Computed values

| formula | system | method | remark | common logarithm of that cell's permeation coefficient in mol/(m s Pa) for a dilute gas at 25 °C |
|---|---|---|---|---|
| compacted SiO2 glass | one H2O molecule, diffusion bottleneck of a single cell, in an Si10O10 ring, centered 1.53 Å from the closest atom of the guest-free glass, closest contact d(H–O) = 1.48 Å | transition-state theory on r²SCAN+rVV10 | not checked against measurements; the glass is a bond-switching model; may hold only below about 10^5 Pa; a lower path may be missing; uncertain by an order of magnitude or more; a real film may be far more permeable | -30.9 |